Simulation summary

tetragonal FeNi2Cu (P4/mmm, tetragonal)
functional: TM
density of states N(E) averaged over approximately E_F ± 0.2 eV: 0.678 states/eV per atom
average v_F: 4.177 10⁵ m/s
near-E_F spin polarization: -49.93 %
largest local magnetic moment (spin contribution): 2.647 Bohr magnetons

orthorhombic NiSn (Pmmn, orthorhombic)
functional: r2SCAN meta-GGA
density of states N(E) averaged over approximately E_F ± 0.2 eV: 0.401 states/eV per atom
average v_F: 5.636 10⁵ m/s

InSnSb (P63mc), +2.4% uniaxial strain along [0001], other dimensions held
functional: DFT-LDA
density of states N(E) averaged over approximately E_F ± 0.2 eV: 0.439 states/eV per atom

AlB2-type ZrB2, uniaxially strained by -2.4% along [1-100]
functional: DFT (PBEsol)
density of states N(E) averaged over approximately E_F ± 0.2 eV: 0.095 states/eV per atom
ΔE vs. the undeformed cell: 10.50 meV atom⁻¹
σ (uniaxial, tension positive): -14.11 GPa